Calculations on an arsenic dopant on an oxygen site (next to 1 Bi and 2 Mg) in MgBi2O4 (No. 12) (on 1 of 16 sublattice sites) with PBEsol+SOC yield a total spin magnetic moment of the cell of 0.987 μB, a largest single-site spin moment (m_max) of 0.293 μB and a maximum magnitude of the site-projected orbital moment of 0.002 μB.

Calculations on N substituting for O in La3SeO3 (R-3) (4.17% N) with GGA-PBEsol yield a total spin magnetic moment of the cell of 1 μB and a largest single-site spin moment (m_max) of 0.009 μB.

Calculations on a neutral cadmium-on-chlorine antisite in TlCdCrCl6 (No. 149) (supercell size: 27 atoms) with GGA-PBEsol yield a total spin magnetic moment of the cell of 10 μB and a largest single-site spin moment (m_max) of 3.309 μB.

Calculations on a neutral chromium-on-aluminum antisite in Ti4CrAlN2 (No. 187) (supercell size: 32 atoms) with HSE (remark: doubtful) yield a total spin magnetic moment of the cell of 14.09 μB.

Calculations on an aluminum dopant on a nickel site in perovskite potassium trifluoronickelate (No. 221) (on 1 of 6 sublattice sites) with r²SCAN (remark: doubtful: the moment doesn't fit the electron count, so bands are partly filled on this k-mesh) yield a total spin magnetic moment of the cell of 1.165 μB and a largest single-site spin moment (m_max) of 1.680 μB.

Calculations on a titanium dopant on a cadmium site in Cu2CdSnTe4 (No. 121) (on 1 of 4 sublattice sites) with vdW-DF2 (remark: doubtful) yield a total spin magnetic moment of the cell of 0.452 μB and a largest single-site spin moment (m_max) of 0.378 μB.

Calculations on a neutral indium vacancy (next to 1 As and 3 P) in In2Al5P3As4 (No. 1) (supercell size: 42 atoms) with GGA-PBEsol yield a total spin magnetic moment of the cell of 0.972 μB and a largest single-site spin moment (m_max) of 0.284 μB.

With GGA-PBEsol, we obtain for a neutral Zr vacancy (4-fold site) in Zr3PbO8 (I-42m) (24-atom cell) a total spin magnetic moment of the cell of 4 μB and a largest single-site spin moment (m_max) of 0.610 μB.